Computed values

Ba2Y2LiCuSe6 [Pm] / PET-OMAD-S (machine-learned potential) / G_VRH 25.77 GPa / E_VRH 64.69 GPa / highest zone-center phonon frequency of the computed cell 383.6 1/cm / ΔH_mix relative to BaYCuSe3 (P21/m) and BaYLiSe3 (P21/m) -3.641 meV atom⁻¹ / ν (Hill average) 0.255 / polycrystalline longitudinal sound velocity 3.878 km/s
BaPtGaSn2 [I4mm] / PET-MAD-S 1.6 (machine-learned potential) / G_VRH 33.45 GPa / E_VRH 85.72 GPa / C11 106.2 GPa / C12 34.24 GPa / C13 49.59 GPa / C33 111.4 GPa
Ag2ZnSnS4 [Pmc21] / PET-OMat-S (machine-learned potential) / G_VRH 15.96 GPa / E_VRH 43.21 GPa / highest zone-center phonon frequency of the computed cell 333.4 1/cm / ν (Hill average) 0.354 / polycrystalline longitudinal sound velocity 3.910 km/s / aggregate shear-wave velocity V_S 1.858 km/s
ordered BeSn0.5Si0.5Sb2 [I-4, no. 82] / DFT-PBEsol / G_VRH 34.63 GPa / E_VRH 86.26 GPa / C11 90.78 GPa / C12 40.95 GPa / C13 38.84 GPa / C33 89.56 GPa
AgNi3In [C2/m] / SevenNet-0 (machine-learned potential) / G_VRH 29.69 GPa / E_VRH 82.39 GPa / ν (Hill average) 0.388 / polycrystalline longitudinal sound velocity 4.185 km/s / aggregate shear-wave velocity V_S 1.793 km/s / Θ_D (elastic) 248.3 K
K2MgSnS4 [I-42m] / MACE-MPA-0 (machine-learned potential) / G_VRH 14.08 GPa / E_VRH 35.72 GPa / C11 45.88 GPa / C12 16.43 GPa / C13 7.65 GPa / C33 79.02 GPa
HfNbVMoO6 [R3, no. 146] / SevenNet-0 (machine-learned potential) / G_VRH 38.62 GPa / E_VRH 105.8 GPa / C11 188.6 GPa / C12 125.3 GPa / C13 108.2 GPa / C33 168.8 GPa
beryllium copper chloride BeCu2Cl4 [I-42m, no. 121] / PET-OMAD-S (machine-learned potential) / G_VRH 13.06 GPa / E_VRH 34.69 GPa / C11 43.57 GPa / C12 22.12 GPa / C13 31.86 GPa / C33 52.03 GPa
Sr3AlO [Pm-3m] / MACE-MPA-0 (machine-learned potential) / G_VRH 29.12 GPa / E_VRH 69.98 GPa / C11 65.58 GPa / C12 25.84 GPa / C44 37.62 GPa / ν (Hill average) 0.202
Nb-Pt compound Nb4Pt5 [I4/mmm, no. 139] / PET-OMat-S (machine-learned potential) / G_VRH 78.38 GPa / E_VRH 209.9 GPa / C11 313.2 GPa / C12 156.4 GPa / C13 185.4 GPa / C33 276.0 GPa
ordered Mg0.25Cd0.25Zn0.25Hg0.25S [I-4, no. 82] / PET-OMAD-S (machine-learned potential) / G_VRH 20.16 GPa / E_VRH 54.56 GPa / highest zone-center phonon frequency of the computed cell 350.3 1/cm / ΔH_mix relative to MgCdHg2S4 (I-42m) and MgCdZn2S4 (I-42m) -2.819 meV atom⁻¹ / ν (Hill average) 0.353 / polycrystalline longitudinal sound velocity 4.287 km/s
ordered Ga0.4Al0.6N [Imm2, no. 44] / DFT-r2SCAN / G_VRH 123.9 GPa / E_VRH 309.7 GPa / ν (Hill average) 0.250 / Vickers hardness H_V from an empirical formula 18.71 GPa / polycrystalline longitudinal sound velocity 9.125 km/s / aggregate shear-wave velocity V_S 5.269 km/s